First-principles data

Task: estimate the transition-state theory on rev-vdW-DF2//r²SCAN+rVV10 result for the reaction O-H* + HfCp(NMe2)3 → O-Hf(C5H5)(NMe2)2* + HNMe2 (HfCp(NMe2)3 = (cyclopentadienyl)tris(dimethylamido)hafnium) at a full inhibitor layer of butylphosphonic acid (bound by BuPO3H2 + OH* → PC4H10O3* + H2O; 3.4 per nm²) on amorphous SiO2 surface bearing 4.1 OH groups per nm² (at a gas pressure of 10 Pa, in a 1.45 nm² simulation cell) (remark: not checked against measurements; from a constrained structure, not a true saddle; one patch of a glass that a learned potential made; the separated products may be too high; the slab has a lower form; the true top may be higher; with estimated vibrations).
Answer: log10 of the net rate per site in s⁻¹, ignoring competing reactions (150 °C) -31.1, log10 of the net rate per site in s⁻¹, ignoring competing reactions (250 °C) -26.1 and log10 of the net rate per site in s⁻¹, ignoring competing reactions (350 °C) -22.7

Task: estimate the transition-state theory on optB88-vdW//r²SCAN+rVV10 result for the reaction Hf(NEtMe)4 → C12H31HfN4* + H* (by C-H scission; Hf(NEtMe)4 = tetrakis(ethylmethylamido)hafnium) at a full inhibitor layer of butanal (bound by butanal → C4H7O* + ½ H2; 4.0 per nm²) on clean W(110) (at a gas pressure of 10 Pa, in a 1.48 nm² simulation cell) (remark: not checked against measurements; an unconfirmed saddle; assumes that the H is carried off; with estimated vibrations).
Answer: log10 of the net rate per site in s⁻¹, ignoring competing reactions (150 °C) -20.0, log10 of the net rate per site in s⁻¹, ignoring competing reactions (250 °C) -17.6 and log10 of the net rate per site in s⁻¹, ignoring competing reactions (350 °C) -15.9

Task: estimate the transition-state theory on r²SCAN+rVV10 result for the reaction EtOH → OEt* + H* (by O-H scission; EtOH = ethanol) on clean Co(0001) (at a gas pressure of 10 Pa, in a 0.84 nm² simulation cell) (remark: this method missed its lab check on sticking probabilities; assumes that the H is carried off; with estimated vibrations).
Answer: log10 of the net rate per site in s⁻¹, ignoring competing reactions (150 °C) 0.8, log10 of the net rate per site in s⁻¹, ignoring competing reactions (250 °C) 0.8, log10 of the net rate per site in s⁻¹, ignoring competing reactions (350 °C) 0.9 and log10 of the net rate per site in s⁻¹, ignoring competing reactions (450 °C) 1.0

Task: estimate the transition-state theory on HSE06-D3(BJ)//r²SCAN+rVV10 result for the reaction N-H* + Ru(PhEt)(Et-chd) → N-Ru(Et-chd)(PhEt·H)* (Ru(PhEt)(Et-chd) = (1-ethyl-1,4-cyclohexadiene)(ethylbenzene)ruthenium) at a full inhibitor layer of acetic acid (bound by AcOH + NH2* → C2H3O2* + NH3; 4.3 per nm²), less one molecule per cell, on a-Si3N4 slab terminated by NH2 (4.3 nm⁻²) and NH (4.3 nm⁻²) (at a gas pressure of 10 Pa, in a 1.16 nm² simulation cell) (remark: not checked against measurements; a spectator ligand has slipped on or left its metal; an unconfirmed saddle; crowded by its periodic images; its edge-sharing tetrahedra may be unusually reactive; one patch of a glass that a learned potential made; the product can fall back, so it assumes a further step that takes 1 s; the slab has a lower form; with estimated vibrations).
Answer: log10 of the net rate per site in s⁻¹, ignoring competing reactions (150 °C) -28.9, log10 of the net rate per site in s⁻¹, ignoring competing reactions (250 °C) -26.4 and log10 of the net rate per site in s⁻¹, ignoring competing reactions (350 °C) -24.7

Task: estimate the transition-state theory on optB88-vdW//r²SCAN+rVV10 result for the reaction Ru(EtCp)2 → C14H17Ru* + H* (by C-H scission; Ru(EtCp)2 = bis(ethylcyclopentadienyl)ruthenium) at a full inhibitor layer of trimethoxy(propyl)silane (bound by Si(nPr)(OMe)3 → SiC5H13O2* + CH2O* + ½ H2; 2.0 per nm²) on clean Mo(110) (at a gas pressure of 10 Pa, in a 1.54 nm² simulation cell) (remark: not checked against measurements; an unconfirmed saddle; assumes that the H is carried off; with estimated vibrations).
Answer: log10 of the net rate per site in s⁻¹, ignoring competing reactions (150 °C) -1.7, log10 of the net rate per site in s⁻¹, ignoring competing reactions (250 °C) -1.7 and log10 of the net rate per site in s⁻¹, ignoring competing reactions (350 °C) -1.6

Task: estimate the transition-state theory on r²SCAN+rVV10 result for the reaction C6H9* + H2 → hexyne + H* at a full inhibitor layer of 3-hexyne (bound by hexyne → C6H9* + ½ H2; 2.7 per nm²) on clean Cu(111) (at a gas pressure of 10 Pa, in a 1.48 nm² simulation cell) (remark: this method missed its lab check on layers' densities and losses; a higher saddle may lie on the way; the loss may only thin the layer).
Answer: log10 of the net rate per site in s⁻¹, ignoring competing reactions (150 °C) -3.0, log10 of the net rate per site in s⁻¹, ignoring competing reactions (250 °C) -1.8, log10 of the net rate per site in s⁻¹, ignoring competing reactions (350 °C) -1.0 and log10 of the net rate per site in s⁻¹, ignoring competing reactions (450 °C) -0.4

Q: What does transition-state theory on r²SCAN+rVV10 give for the reaction O-H* + HfCp(OMe)3 → O-Hf(OMe)3* + CpH (HfCp(OMe)3 = (cyclopentadienyl)trimethoxohafnium) at a full inhibitor layer of bis(dimethylamino)dimethylsilane (bound by SiMe2(NMe2)2 + H* → SiC4H12N* + C2H7N; 1.7 per nm²) on amorphous HfO2 surface bearing 6.7 OH groups per nm² (at a gas pressure of 10 Pa, in a 1.19 nm² simulation cell) (remark: not checked against measurements; one patch of a glass that a learned potential made; with estimated vibrations)?
A: The log10 of the net rate per site in s⁻¹, ignoring competing reactions (150 °C) is -8.9, the log10 of the net rate per site in s⁻¹, ignoring competing reactions (250 °C) is -8.7 and the log10 of the net rate per site in s⁻¹, ignoring competing reactions (350 °C) is -8.5.

Task: estimate the transition-state theory on r²SCAN+rVV10 result for the reaction RuCpEt(CO)2 → Ru(C5H5)Et(CO)* + CO* (RuCpEt(CO)2 = dicarbonyl(cyclopentadienyl)(ethyl)ruthenium) at a full inhibitor layer of acetic acid (bound by AcOH → C2H3O2* + ½ H2; 7.6 per nm²) on clean Ru(0001) (at a gas pressure of 10 Pa, in a 1.57 nm² simulation cell) (remark: not checked against measurements; a surface atom is drawn up, over an unknown barrier; from a constrained structure, not a true saddle; the final products' energy is unknown; the top may be a constrained point on the way into the layer; with estimated vibrations).
Answer: log10 of the net rate per site in s⁻¹, ignoring competing reactions (150 °C) -59.6, log10 of the net rate per site in s⁻¹, ignoring competing reactions (250 °C) -48.8 and log10 of the net rate per site in s⁻¹, ignoring competing reactions (350 °C) -41.4

Task: estimate the transition-state theory on rev-vdW-DF2//r²SCAN+rVV10 result for the reaction MoOCl4 → MoOCl3* + Cl* at a full inhibitor layer of butanethiol (bound by BuSH → C4H9S* + ½ H2; 5.6 per nm²), less one molecule per cell, on bare TiN(100) slab (at a gas pressure of 10 Pa, in a 1.78 nm² simulation cell) (remark: not checked against measurements; from a constrained structure, not a true saddle; other bonds change too; the adsorbed precursor is ionized, so this holds only at about one per cell; the inhibitors move aside, over an unknown barrier; the product can fall back, so it assumes a further step that takes 1 s; the reference layer relaxed to a lower form; the top may be a constrained point on the way into the layer; with estimated vibrations).
Answer: log10 of the net rate per site in s⁻¹, ignoring competing reactions (250 °C) -1.8, log10 of the net rate per site in s⁻¹, ignoring competing reactions (400 °C) -4.6 and log10 of the net rate per site in s⁻¹, ignoring competing reactions (550 °C) -6.4

Task: estimate the transition-state theory on ωB97M-V//r²SCAN+rVV10 result for the reaction O-H* + MoO2Cl2 → O-MoO2Cl* + HCl at a full inhibitor layer of trimethoxy(propyl)silane (bound by Si(nPr)(OMe)3 + H* → SiC5H13O2* + CH4O; 2.0 per nm²) on amorphous TiO2 with 4.1 OH per nm² (1.46 nm² cell, gas at 10 Pa) (remark: not checked against measurements; from a constrained structure, not a true saddle; one patch of a glass that a learned potential made; the products lie above the transition state; with estimated vibrations).
Answer: log10 of the net rate per site in s⁻¹, ignoring competing reactions (250 °C) 4.1, log10 of the net rate per site in s⁻¹, ignoring competing reactions (400 °C) 3.4 and log10 of the net rate per site in s⁻¹, ignoring competing reactions (550 °C) 2.7

Q: What does transition-state theory on optB88-vdW//r²SCAN+rVV10 give for the reaction [C4H9O3P]H* + HfCl4 → [C4H9O3P]HfCl3* + HCl at a full inhibitor layer of butylphosphonic acid (bound by BuPO3H2 + OH* → PC4H10O3* + H2O; 3.4 per nm²) on amorphous MoO3 with 4.1 OH per nm² (a model of molybdenum's native oxide) (1.46 nm² cell, gas at 10 Pa) (remark: not checked against measurements; a chelated product may be lower; a structure isn't fully relaxed; from a constrained structure, not a true saddle; one patch of a glass that a learned potential made; with estimated vibrations)?
A: The log10 of the net rate per site in s⁻¹, ignoring competing reactions (150 °C) is 4.2, the log10 of the net rate per site in s⁻¹, ignoring competing reactions (250 °C) is 4.1 and the log10 of the net rate per site in s⁻¹, ignoring competing reactions (350 °C) is 4.1.

Q: What does transition-state theory on HSE06-D3(BJ)//r²SCAN+rVV10 give for the reaction [C6H5S]* + MoO2Cl2 → Cl* + [C6H5S]MoO2Cl at a full inhibitor layer of benzenethiol (bound by PhSH + OH* → C6H5S* + H2O; 2.7 per nm²) on amorphous Al2O3 surface bearing 7.2 OH groups per nm² (at a gas pressure of 10 Pa, in a 1.11 nm² simulation cell) (remark: not checked against measurements; from a constrained structure, not a true saddle; one patch of a glass that a learned potential made; the slab has a lower form; with estimated vibrations)?
A: The log10 of the net rate per site in s⁻¹, ignoring competing reactions (250 °C) is 4.2, the log10 of the net rate per site in s⁻¹, ignoring competing reactions (400 °C) is 4.2 and the log10 of the net rate per site in s⁻¹, ignoring competing reactions (550 °C) is 4.1.

Q: What does transition-state theory on optB88-vdW//r²SCAN+rVV10 give for the reaction [C6H5N]H* + Ru(EtCp)2 → [C6H5N]Ru(EtCp)* + EtCpH (Ru(EtCp)2 = bis(ethylcyclopentadienyl)ruthenium) at a full inhibitor layer of aniline (bound by aniline + OH* → C6H6N* + H2O; 3.9 per nm²) on amorphous Ta2O5 surface bearing 4.7 OH groups per nm² (at a gas pressure of 10 Pa, in a 1.27 nm² simulation cell) (remark: not checked against measurements; a higher saddle may lie on the way; a spectator ligand has slipped on or left its metal; an unconfirmed saddle; one patch of a glass that a learned potential made; the separated products may be too high; the slab has a lower form; with estimated vibrations)?
A: The log10 of the net rate per site in s⁻¹, ignoring competing reactions (150 °C) is -35.6, the log10 of the net rate per site in s⁻¹, ignoring competing reactions (250 °C) is -29.3 and the log10 of the net rate per site in s⁻¹, ignoring competing reactions (350 °C) is -24.9.